Formula; Method; Remark; Log10 of the forward rate constant in s⁻¹ (200 °C); Log10 of the forward rate constant in s⁻¹ (300 °C); Log10 of the forward rate constant in s⁻¹ (400 °C); Log10 of the backward rate constant in s⁻¹ (300 °C, per site at unit coverages)
the reaction SiF2CH3* → SiFCH3* + F* on Ir(111); harmonic transition-state theory on rev-vdW-DF2; this method missed its lab check on barriers; -1.8; 0.8; 2.5; 9.7